First-principles data

crystal; space group; system; theory; result
PbI2; -; sheet, +2% biaxial strain in its plane; TPSS; "energy difference ΔE with respect to the unstrained lattice 2.489 meV per atom; average in-plane stress (tensile positive) 0.313 N/m"
ordered Ge₀.₇₅Si₀.₂₅; Pmn2₁, no. 31; under uniaxial strain of +0.75% in the [001] direction; MACE-MPA-0 (machine-learned potential); "energy difference ΔE with respect to the unstrained lattice 0.469 meV per atom; applied uniaxial stress (σ > 0 for tension) 0.877 GPa"